First-principles data

## Sc2Rh5Si3 (scandium rhodium silicide) (space group Cmc21)
r²SCAN results
atomic volume: 14.7 Å³/atom

## Ti6CO3N2 (space group C2/m)
r²SCAN results
atomic volume: 9.8 Å³/atom